Computed values

HSE06 gives Mn3Fe3Pt2Ni2 in #99 (at p = 6 GPa) a DOS within ~0.2 eV of EF of 0.286 states/eV per atom, a near-EF spin polarization of -24.65 % and a largest atomic spin magnetic moment of 4.037 Bohr magnetons.
LDA gives hcp Ar in P63/mmc (at 2 GPa) an average electron effective mass of 0.46 m0. In the lab, Ar (solid, Fm-3m) at ambient pressure shows an electron mass of 0.45 m_e (from Wannier series of methyl iodide impurity, impurity absorption spectra).